Computed values

the RPA on parting layers (on PBEsol's orbitals, with r²SCAN+rVV10's spacing and relaxation) predicts that α-sodium hydroxide (No. 63) has a RPA exfoliation energy of 6.5 meV/Å^2.

the RPA on parting layers (on PBEsol's orbitals, with r²SCAN+rVV10's spacing and relaxation) predicts that rhombohedral AlGeTe (No. 166) has a RPA exfoliation energy of 13.0 meV/Å^2.

the RPA on parting layers (on PBEsol's orbitals, with rev-vdW-DF2's spacing and relaxation) gives 2H-SnS2 (P-3m1) a RPA exfoliation energy of 16.1 meV/Å^2.

the RPA on parting layers (on PBEsol's orbitals, with r²SCAN+rVV10's spacing and relaxation) predicts that monoclinic zinc phosphorus trisulfide (No. 12) has a RPA exfoliation energy of 14.9 meV/Å^2.

the RPA on parting layers (on PBEsol's orbitals, with r²SCAN+rVV10's spacing and relaxation) gives monoclinic Ga2Se5 (No. 12) a RPA exfoliation energy of 16.8 meV/Å^2.

the RPA on parting layers (on PBEsol's orbitals, with r²SCAN+rVV10's spacing and relaxation) gives monoclinic PbCaCl4 (No. 12) a RPA exfoliation energy of 9.5 meV/Å^2.

the RPA on parting layers (on PBEsol's orbitals, with r²SCAN+rVV10's spacing and relaxation) gives TmBiPo3 (R3m) a RPA exfoliation energy of 25.5 meV/Å^2.

the RPA on parting layers (on PBEsol's orbitals, with r²SCAN+D4's spacing and relaxation) predicts that orthorhombic germanium telluride (No. 62) has a RPA exfoliation energy of 24.2 meV/Å^2.